r2SCAN+rVV10//rev-vdW-DF2 predicts that the reaction CH2CHCCH* → CHCHCCH* + H* on Si-terminated IrSi(011) (axes b < a < c) (remark: not checked against measurements) has a reaction energy E_rxn, non-interacting separate adsorbates of -0.02 eV.
HSE06-D3(BJ)//r2SCAN+rVV10 gives the reaction O-H* + HfCp(NMe2)3 → O-Hf(C5H5)(NMe2)2* + HNMe2 (HfCp(NMe2)3 = (cyclopentadienyl)tris(dimethylamido)hafnium) on OH-terminated a-WO3 (4.1 OH/nm²) as a model for tungsten native oxide (simulation cell cross-section 1.46 nm²) (remark: not checked against measurements; one patch of a glass that a learned potential made) a ΔE_rxn (separated reactants → adsorbed products) of -2.51 eV, a reaction energy between isolated reactants and isolated products of -1.72 eV and a byproduct desorption energy, E_des of 0.79 eV.
HSE06-D3(BJ)//r2SCAN+rVV10 gives the reaction H* + H* → H2(g) (recombinative desorption) at an atom of a step's edge and a top atom bonded to it (Si-H and C-H) on step-and-terrace 4H-SiC(000-1) surface, H-covered, with a step height of one bilayer (periodic surface cell, 2.62 nm²) (remark: not checked against measurements) a reaction energy with products at infinite separation of 3.04 eV, a reaction energy with products still adsorbed of 2.92 eV and an E_des (product) of 0.12 eV.
optB88-vdW//rev-vdW-DF2 predicts that the surface reaction Si2H6_ads → SiH3SiH2_ads + H_ads on single-crystal Cu(111) (remark: not checked against measurements; an adsorbate has partly split) has a reaction energy E_rxn, non-interacting separate adsorbates of -0.06 eV.
optB88-vdW//r2SCAN+rVV10 gives the reaction Hf(NMe2)4 → C8H23HfN4* + H* (by C-H scission; Hf(NMe2)4 = tetrakis(dimethylamido)hafnium) at a full inhibitor layer of butanethiol (bound by BuSH → C4H9S* + H*; 5.1 per nm²), less one molecule per cell, on clean (001) surface of C54-type TiSi2 (simulation cell cross-section 1.57 nm²) (remark: not checked against measurements; a product has no bond to the surface, and might desorb; the slab has a lower form) a ΔE_rxn (separated reactants → adsorbed products) of 0.72 eV.
rev-vdW-DF2 gives the reaction SiO* → O* + Si* on Al/Ni-terminated NiAl(110) (remark: not checked against measurements) a reaction energy E_rxn, non-interacting separate adsorbates of 0.16 eV.
r2SCAN+rVV10//rev-vdW-DF2 predicts that RhCl3* + Al* → RhCl2* + AlCl* on the Al/Rh-terminated RhAl(110) surface (remark: this method puts whole depositions too far uphill) has a reaction energy E_rxn, non-interacting separate adsorbates of -1.72 eV.
PBE0-D3(BJ) on r2SCAN+rVV10 geometries predicts that the reaction Si-Si + H2O → Si-OH + H-Si of one molecule with one Si-Si bond in a-SiO_x with x = 1.5 (simulation cell: Si44O66) (at one 2.42 Å bond picked for a low transition state and for a low product, with the attacked Si bonded to 2 O and 2 Si, and the leaving Si to 2 O and 2 Si at angles of 102°, 111° and 117° to the bond) (remark: the same calculation in r2SCAN+rVV10 missed its lab check on reaction energies; the glass is a bond-switching model) has a ΔE_rxn (vs. free molecule + empty glass, negative = favourable) of -1.29 eV.
RPBE//r2SCAN+rVV10 predicts that the reaction SiH(NMe2)3 → Si(NMe2)3* + H* (SiH(NMe2)3 = tris(dimethylamino)silane) on clean (0001) facet of Ru (simulation cell cross-section 1.01 nm²) (remark: not checked against measurements) has a ΔE_rxn (separated reactants → adsorbed products) of -0.61 eV.
HSE06-D3(BJ)//r2SCAN+rVV10 predicts that the reaction [C11H19O2]* + MoCl5 → Cl* + [C11H19O2]MoCl4 at a full inhibitor layer of 2,2,6,6-tetramethyl-3,5-heptanedione (enol) (bound by Hthd + NH2* → C11H19O2* + NH3; 1.7 per nm²), less one molecule per cell, on amorphous Si3N4 with surface densities of 4.3 NH2 and 4.3 NH per nm² (simulation cell cross-section 1.16 nm²) (remark: not checked against measurements; its edge-sharing tetrahedra may be unusually reactive; one patch of a glass that a learned potential made; the reference layer relaxed to a lower form; the slab has a lower form) has a reaction energy between isolated reactants and isolated products of -0.59 eV.
r2SCAN on r2SCAN+rVV10 geometries gives the reaction Si-C + H2 → Si-H + H-C of one molecule with one Si-C bond in silicon oxycarbide (amorphous, 9 at% C, 0 at% H, model formula Si42C10O64) (for a single site chosen for its low-energy transition state, bond length 2.05 Å, the Si under attack bound to 2 O and 2 C and the departing C to 4 Si, Si–C–Si angles to the bond 100°, 101° and 113°) (remark: the same calculation in r2SCAN+rVV10 missed its lab check on reaction energies; the glass is a bond-switching model) a ΔE_rxn (vs. free molecule + empty glass, negative = favourable) of -0.12 eV.
HSE06-D3(BJ)//r2SCAN+rVV10 predicts that the reaction MoCl4* + H2 → MoHCl3* + HCl on amorphous SiO2 with 4.1 OH per nm², carrying the product of O-H* + MoCl5 → O-MoCl4* + HCl (simulation cell cross-section 1.45 nm²) (remark: not checked against measurements; one patch of a glass that a learned potential made; the precursor's own reaction is doubtful; the slab has a lower form) has a reaction energy between isolated reactants and isolated products of 0.80 eV.
ωB97M-V//r2SCAN+rVV10 predicts that the reaction MoO2(acac)2 → MoO2(acac)* + acac* (MoO2(acac)2 = bis(acetylacetonato)dioxomolybdenum) on OH-terminated amorphous TiO2 (4.1 OH nm⁻²) (simulation cell cross-section 1.46 nm²) (remark: not checked against measurements; one patch of a glass that a learned potential made) has a ΔE_rxn (separated reactants → adsorbed products) of -2.11 eV.
optB88-vdW//rev-vdW-DF2 gives dissociation of adsorbed SiCl2CH3 into SiClCH3* and Cl* on Si-terminated NiSi2(111) (remark: not checked against measurements) a reaction energy E_rxn, non-interacting separate adsorbates of 0.19 eV.
r2SCAN+rVV10 gives the reaction Si-N + NH3 → Si-NH2 + H-N of one molecule with one Si-N bond in non-crystalline SiBCN with 8 atom % H (represented by Si28B24N54C8H10) (one typical 1.67 Å Si–N bond, bonded neighbours: 3 N and 1 C for the target Si, 3 Si for the outgoing N, whose back-bonds lie at 124° and 140° to the bond) (remark: this method missed its lab check on reaction energies; the glass is a bond-switching model; other bonds change too; this glass's gap and easiest reactions may be those of defects; the attacked bond doesn't fully break) a ΔE_rxn (vs. free molecule + empty glass, negative = favourable) of 2.68 eV.
rev-vdW-DF2//r2SCAN+rVV10 gives the reaction H* + H* → H2(g) (recombinative desorption) at the two atoms of one dimer (Si-H and Ge-H) on (2×1) phase of H-covered Si(001) (periodic surface cell, 2.36 nm²) (remark: not checked against measurements; other bonds change too; the surface rearranged as it relaxed) a reaction energy with products at infinite separation of 1.52 eV, a reaction energy with products still adsorbed of 1.46 eV and an E_des (product) of 0.06 eV.
r2SCAN+rVV10//rev-vdW-DF2 predicts that CCHCHCO* → CHCHC* + CO* on Rh(111) (remark: not checked against measurements; the slab's lower magnetic state isn't used) has a reaction energy E_rxn, non-interacting separate adsorbates of -0.47 eV.
r2SCAN+rVV10 gives the reaction P-O + H2O → P-OH + H-O of one molecule with one P-O bond in BPSG dielectric containing three boron and two phosphorus atoms per 14 silicon atoms (represented by Si28B6P4O75) (for one 1.56 Å bond taken as typical, with O (linking 1 P and 1 Si at 151°) displaced from the attacked P (4-fold coordinated by O)) (remark: this method missed its lab check on reaction energies; the glass is a bond-switching model) a ΔE_rxn (vs. free molecule + empty glass, negative = favourable) of -0.57 eV.
rev-vdW-DF2//r2SCAN+rVV10 predicts that the etch step (*Si)3SiH + H(g) → (*Si)2SiH2 + *Si• (H• breaking the Si-Si back bond) on Si(111), with one H on each top Si atom (1.15 nm² cell) (remark: not checked against measurements) has an energy of the product relative to the separated reactants of -0.91 eV.
optB88-vdW//r2SCAN+rVV10 gives the reaction [C2H5O]* + HfCp(NMe2)3 → NMe2* + [C2H5O]Hf(C5H5)(NMe2)2 (HfCp(NMe2)3 = (cyclopentadienyl)tris(dimethylamido)hafnium) at a full inhibitor layer of ethanol (bound by EtOH + OH* → C2H5O* + H2O; 5.9 per nm²), less one molecule per cell, on OH-terminated amorphous HfO2 (6.7 OH nm⁻²) (simulation cell cross-section 1.19 nm²) (remark: not checked against measurements; one patch of a glass that a learned potential made; other bonds change too; the separated products may be too high) a reaction energy between isolated reactants and isolated products of 0.15 eV.
RPBE//rev-vdW-DF2 gives the reaction Ti(CH3C(CH2)CH3)CpCl2* → TiCpCl2* + CH3C(CH2)CH3* on Al-terminated Al3Ti(110) (remark: this method puts whole depositions too far uphill) a reaction energy E_rxn, non-interacting separate adsorbates of -1.51 eV.
rev-vdW-DF2 on r2SCAN+rVV10 geometries gives the reaction P-O + HF → P-F + H-O of one molecule with one P-O bond in PSG with a 1:8 P:Si atomic ratio (modeled as Si32P4O74) (for one 1.55 Å bond taken as typical, with O (linking 1 P and 1 Si at 147°) displaced from the attacked P (4-fold coordinated by O)) (remark: the same calculation in r2SCAN+rVV10 missed its lab check on reaction energies; the glass is a bond-switching model) a ΔE_rxn (vs. free molecule + empty glass, negative = favourable) of 0.02 eV.
rev-vdW-DF2 gives the elementary step BHOC(CH3)(CHC(CH3)(O))* → BOC(CH3)(CHC(CH3)(O))* + H* over the Co(0001) slab (remark: not checked against measurements) a reaction energy E_rxn, non-interacting separate adsorbates of 0.05 eV.
r2SCAN+rVV10//rev-vdW-DF2 gives the surface reaction CH3N(CH2)CH2_ads → CH3N(CH)CH2_ads + H_ads on single-crystal Mo(110) (remark: not checked against measurements) a reaction energy E_rxn, non-interacting separate adsorbates of -0.43 eV.
RPBE//rev-vdW-DF2 gives the reaction TaF5* + SiI3* → TaF4* + SiFI3* on the Si-terminated TaSi2(10-12) surface (remark: this method puts whole depositions too far uphill) a reaction energy E_rxn, non-interacting separate adsorbates of 0.31 eV.
optB88-vdW//rev-vdW-DF2 gives dissociation of adsorbed SiHCl3 into SiHCl2* and Cl* on Si-terminated Mo3Si(110) (remark: not checked against measurements) a reaction energy E_rxn, non-interacting separate adsorbates of -0.89 eV.
optB88-vdW//rev-vdW-DF2 gives WOF4* + Zn* → WOF3* + ZnF* on W(110) (remark: this method puts whole depositions too far uphill) a reaction energy E_rxn, non-interacting separate adsorbates of -0.51 eV.
RPBE//rev-vdW-DF2 gives the reaction Al(CH3CH(CH2)CH3)2* + CuCl* → Al(CH3CH(CH2)CH3)2Cl* + Cu* on Al-terminated θ-CuAl2(001) (remark: this method puts whole depositions too far uphill; the surface itself rearranges) a reaction energy E_rxn, non-interacting separate adsorbates of -0.07 eV.
RPBE//r2SCAN+rVV10 predicts that the reaction Cl* + AlMe2* → AlMe2Cl (ligand's removal by a reducing agent's fragment; following AlMe2Cl → AlMe2* + Cl*; the grafted Al is bonded to three Ir of the surface) on unpassivated Ir(111) surface (periodic surface cell, 1.02 nm²) (remark: not checked against measurements) has a reaction energy with products at infinite separation of 0.43 eV, a reaction energy with products still adsorbed of -0.25 eV and an E_des (product) of 0.68 eV.
optB88-vdW//rev-vdW-DF2 predicts that the reaction Ni(iPr-amd)2* → Ni(CH3CH(CH3)NC(CH3)NC(CH3)CH3)(iPr-amd)* + H* on Ni-terminated δ-Ni2Si(100) (axes b < a < c) (iPr-amd: N,N'-diisopropylacetamidinate) (remark: this method puts whole depositions too far uphill) has a reaction energy E_rxn, non-interacting separate adsorbates of -0.54 eV.
optB88-vdW//r2SCAN+rVV10 predicts that the reaction N-H* + Si2H6 → N-SiH2(SiH3)* + H2 on a-Si2N2O with NH2, OH and NH surface densities of 1.7, 3.4 and 3.4 nm⁻² (simulation cell cross-section 1.18 nm²) (remark: not checked against measurements; its edge-sharing tetrahedra may be unusually reactive; one patch of a glass that a learned potential made; the slab has a lower form) has a ΔE_rxn (separated reactants → adsorbed products) of -0.51 eV and a reaction energy between isolated reactants and isolated products of -0.54 eV.
r2SCAN+rVV10//rev-vdW-DF2 gives Co(CO)3* → Co(CO)2* + CO* on Al/Co-terminated CoAl(110) (remark: this method puts whole depositions too far uphill; the energy of spin polarization is rev-vdW-DF2's; the slab's lower magnetic state isn't used) a reaction energy E_rxn, non-interacting separate adsorbates of -0.85 eV.